First-principles data

BaCaTi2O6 [Amm2] by PBE+U => mean electron effective mass 0.78 electron masses
orthorhombic MgPbBr$_{2}$I$_{2}$ [Pmm2, no. 25] by PBE+D3(BJ) => mean electron effective mass 0.98 electron masses
orthorhombic WPbO$_{5}$ [Amm2, no. 38] by DFT-PBEsol (remark: doubtful) => mean electron effective mass 0.26 electron masses
orthorhombic ordered GeS$_{0.5}$Se$_{0.5}$ [Amm2, no. 38] by rev-vdW-DF2 => mean electron effective mass 0.24 electron masses
orthorhombic ordered CaZr$_{0.5}$Ti$_{0.5}$O$_{3}$ [Pmm2, no. 25] by DFT (LDA) (remark: doubtful) => mean electron effective mass 0.99 electron masses
gray Se, -1% uniaxial deformation along [11-20] by DFT (LDA) (remark: doubtful: it relaxed to a cell whose proportions differ from the given one's by over 8%) => mean electron effective mass 0.05 electron masses
monoclinic SnK$_{2}$Cl$_{6}$, +1.6% equibiaxial strain in (010) by DFT-r2SCAN => mean electron effective mass 0.78 electron masses
rhombohedral Al$_{2}$BiLaO$_{6}$ [R32, no. 155] by DFT-PBEsol => mean electron effective mass 0.32 electron masses